Simulation summary

crystal & symmetry & case & functional & remark & result \\
\hline
the reaction CH2CN* → CHCN* + H* on Ni(111) & - & - & RPBE//rev-vdW-DF2 & not checked against measurements & ΔE$_r$ (each adsorbed species calculated separately) 0.24 eV \\
B2 nickel monoaluminide & Pm$\bar{3}$m & Ni-site Ga & r2SCAN & not checked against measurements & isotropic elastic dipole (positive for lattice expansion) 7.1 eV \\
a-InZnO (In:Zn = 1:1) & - & In atom (bonded to 6 O at 2.14 to 2.32 Å), defect-free quenched configuration #3 & HSE06 on r²SCAN geometries & such values missed their lab check, which had only other elements; a learned potential made the glass & ¹¹⁵In C_Q -108 MHz \\
RuTi & Pm$\bar{3}$m & Mo diffusion by exchange with a vacancy, Ti sublattice, paired with V_Ti, rich limits at the elemental references or the onset of spontaneous vacancy formation, other compounds not considered & RPBE on r²SCAN geometries & the same calculation in r2SCAN missed its lab check; diffusion in real samples may be far faster & diffusion activation energy at the equilibrium vacancy concentration under Ru-rich conditions 4.66 eV; diffusion activation energy at the equilibrium vacancy concentration under Ti-rich conditions 6.14 eV \\